1. O dangling bond (backed by one Si) with added H near the interface of SiO2 on Si(111), in the amorphous SiO2, 4.2 Å away from interface 1: HISS (remark: one site in one model; shallow levels aren't counted; a lower structure may be missing) charge state of lowest formation energy over the whole Si band gap 0.00 e